Fe2RhZr3 (No. 123), (110) surface plane, film 9.0 angstroms in thickness; r2SCAN+rVV10; D(E) averaged from about 0.2 eV below to about 0.2 eV above E_F: 0.823 states/eV per atom; degree of spin polarisation around E_F: -39.63 %; largest local spin magnetic moment μ_spin: 2.493 Bohr magnetons
Al6OsReU4 (No. 164), (10-10) surface plane, film 9.0 angstroms in thickness; PBEsol; D(E) averaged from about 0.2 eV below to about 0.2 eV above E_F: 1.552 states/eV per atom; degree of spin polarisation around E_F: 14.28 %; largest local spin magnetic moment μ_spin: 0.951 Bohr magnetons
CoPt3Se8 (No. 166), sheet, layer number N = 1; HSE06; D(E) averaged from about 0.2 eV below to about 0.2 eV above E_F: 0.332 states/eV per atom
MnN2Ni (No. 122), (110) surface plane, film 4.5 angstroms in thickness; PBEsol; D(E) averaged from about 0.2 eV below to about 0.2 eV above E_F: 0.614 states/eV per atom